Calculated properties

Calculations on LiScPb2O6 in R3, #146 with SevenNet-0+D3(BJ) (machine-learned potential) yield a polycrystalline shear modulus in the Voigt-Reuss-Hill approximation of 44.01 GPa, an E_VRH of 114.0 GPa, an elastic stiffness coefficient c11 of 166.1 GPa, an elastic stiffness coefficient c12 of 78.03 GPa, an elastic stiffness coefficient c13 of 58.64 GPa and an elastic stiffness coefficient c33 of 127.9 GPa.

With DFT (r2SCAN), we obtain for HfNb3In2 in P1 (-2% biaxial strain in the (001) plane) a d_max from Hf to its first coordination shell of 3.618 Å and a perpendicular strain ε⊥ along the (001) normal of 1.833 %.